First-principles data

Y₄SnGeSe₂ [P2/m]
functional: DFT (LDA)
density of states within about 0.2 eV of the Fermi energy: 0.282 states/eV per atom